At the CCSD(T)//PBE0-D3(BJ) level, the gas-phase reaction NiCl2(NHMe2) → NiCl2 + HNMe2 (remark: the program warned about an electronic state) shows a bond dissociation energy at 298 K (as an enthalpy) of 165.5 kJ/mol.